Calculated properties

| compound | symmetry | case | functional | remark | result | experimental value |
|---|---|---|---|---|---|---|
| ZnBe2S3 | Imm2 | (100) surface | DFT-r2SCAN | - | γ_surf 0.66 J/m2 | - |
| Ga₂Ge₃O₉ | Cm | compare: mixture | DFT-PBEsol | - | PBEsol equilibrium volume 10.67 Å3/atom; PBEsol formation enthalpy ΔHf at 0 K -1.780 eV atom⁻¹ | - |
| Sc₃O₄F | Cmcm | - | DFT-r2SCAN | - | calculated energy band gap 5.03 eV | - |
| CuNb2O6 | Pbcn | - | r²SCAN+U | the magnetic order is undecided | largest atomic magnetic moment 0.75 μ_B; μ0M 0.11 T; energy advantage of parallel spin alignment over the best alternative arrangement 0.0 meV per magnetic atom | - |
| SrB2O4 | C2 | - | DFT-r2SCAN | - | net spin moment 0.00 μB per atom | - |
| gallium tin vanadium oxide (GaSn₂VO₆) | R3 | - | DFT-r2SCAN | - | average volume per atom 11.7 Å3/atom | - |
| Al₂B₂O | R3̄m | - | DFT-PBEsol | - | average volume per atom 9.4 Å3/atom | - |
| Al₂SiTe | I4̄2d | - | DFT-HSE06 | - | calculated energy band gap 1.59 eV | - |
| SnGeSeS | Pmn21 | (001) surface | r²SCAN+rVV10 | - | γ_surf 0.37 J/m2 | - |
| barium lanthanum tin oxide (Ba₃LaSn₄O₁₂) | Im3̄m | - | r²SCAN, for the best-conducting or the mean polarisation | - | first plasmon energy Ep (best-conducting or mean polarisation) 1.51 eV | - |
| VO2(M1) | P21/c | - | r²SCAN+U | - | volumetric mass density 4.64 g/cm3; E_compound − E_competing phases 9 meV atom⁻¹ | density = 4.65 g/cm³ |
| Ga₃SiO₆ | R3̄ | - | DFT-r2SCAN | - | net spin moment 0.00 μB per atom | - |
| TiNb4MoSn2 | P-4m2 | - | PBEsol with the coupling to phonons | - | linear specific heat coefficient 72.02 mJ/(mol K²) | - |
| CaBi₃Ge₃As₅O₂₄ | P3 | temperature: 300 | DFT-HSE06 | - | BTE-predicted c-direction phonon thermal conductivity κph at 300 K in HSE06 2.89 W/mK | - |
| W₂PN | P6̄m2 | (202̄3)-oriented surface | DFT-r2SCAN | - | γ_surf 1.67 J/m2 | - |
| Mg₂Ga₂(CN₂)₅ | P1 | - | r²SCANh | - | calculated direct gap Eg^dir 4.31 eV; calculated band gap including spin-orbit coupling 4.19 eV; volumetric mass density 2.56 g/cm3; E_compound − E_competing phases 141 meV atom⁻¹ | - |
| B2 HfCo | Pm-3m | - | r²SCAN+rVV10 | - | net spin moment 0.48 μB per atom | - |
| Ag2SeO3 | P21/c | - | DD-RSH-CAM with spin-orbit coupling | - | calculated DD-RSH-CAM Eg(min. direct) − Eg(fundamental) 0.12 eV | - |
| magnesium tungsten carbide (MgWC₂) | R3̄m | - | DFT-r2SCAN | - | spin polarization P of the electric current (P < 0 for minority spin) 0.00 %; lowest intraband plasma frequency over all polarization directions 3.93 eV; largest principal value of the plasma frequency tensor 4.22 eV; ρλ product 18.3 10⁻¹⁶ Ω m²; best-axis ρλ product 17.7 10⁻¹⁶ Ω m²; resistivity–mean free path product along the least favorable axis 19.6 10⁻¹⁶ Ω m² | - |
| hafnium titanium oxide (HfTiO₄) | Pca2₁ | - | DFT-r2SCAN | - | volumetric mass density 7.19 g/cm3; E_compound − E_competing phases 51 meV atom⁻¹; cohesive energy 7.25 eV atom⁻¹ | HfTiO4 (Pbcn): density = 7.21 g/cm³ |
| K5Ni2O4F | I4/mmm | - | r²SCAN+U | - | largest atomic magnetic moment 1.36 μ_B; μ0M 0.00 T; energy advantage of parallel spin alignment over the best alternative arrangement -6 meV per magnetic atom | - |
| Ag₂Zn₂SiO₅ | C2 | - | DFT-r2SCAN | - | volumetric mass density 6.04 g/cm3; E_compound − E_competing phases 64 meV atom⁻¹; cohesive energy 4.32 eV atom⁻¹ | - |
| AuVO3 | Imma | - | DFT-r2SCAN | - | volumetric mass density 5.15 g/cm3; E_compound − E_competing phases 81 meV atom⁻¹; cohesive energy 5.00 eV atom⁻¹ | - |
| Mn-Fe-Co compound MnFe₆Co₂ | C2/m | (100)-oriented surface | DFT-r2SCAN | - | γ_surf 2.32 J/m2 | - |
| chalcopyrite MgGeSb₂ | - | temperature: 900, bands: hse06, carriers: electrons, doping: 19 | r²SCAN's bands fitted to HSE06's (with spin-orbit coupling) | - | E_CBM − E_VBM of the bands used (HSE06+SOC) 0.87 eV | - |
| HoMg2S3 | P-3m1 | - | r²SCAN+rVV10 | - | compression modulus 89 GPa | - |
| yttrium chloride (YCl₃) | R3̄c | - | DFT-r2SCAN | - | splitting between the lowest and next conduction bands at the conduction band minimum 0.09 eV; smallest energy separation to the next band among states near the valence band maximum 0.00 eV; hole effective mass in the lightest direction 3.68 m0; highest hole effective mass in any crystal direction 4.33 m0; magnitude of the exchange splitting of the valence band edge 0.00 eV; splitting between the top two valence bands at the VBM 0.03 eV | - |
| vanadium oxide (V₂O₅) | Ama2 | - | DFT-HSE06 | - | net spin moment 0.00 μB per atom | - |
| magnesium nickel oxide (MgNiO₂) | R3̄m | - | DFT-r2SCAN | - | modulus of rigidity (G) 118 GPa; elastic modulus 294 GPa | - |
| ErOCl | R-3m | temperature: 300 | r²SCAN+rVV10 | - | lattice thermal conductivity κL in the c direction at 300 K from the phonon BTE with the r2SCAN functional 1.41 W/mK | - |
| Ho8Th | I4/mmm | - | DFT-r2SCAN | - | average volume per atom 31.4 Å3/atom | - |
| gallium aluminum arsenide (GaAl₃As₄) | P4̄m2 | - | DFT-r2SCAN | - | enthalpy of formation -0.58 eV atom⁻¹ | - |